DFT results

According to r²SCAN+U+rVV10, MnAg2TeO6 [Imma] has a net magnetization of 0.30 μ_B/atom.

According to r²SCAN+rVV10, TiTlLi2CsO4 [Pbam] has a net magnetization of 0.00 μ_B/atom.

At the r²SCAN+rVV10 level, AlInSi2Se4S2 [P1] shows a net magnetization of 0.00 μ_B/atom.

According to r2SCAN, Al2CuRh [Fm-3m] has a net magnetization of 0.00 μ_B/atom.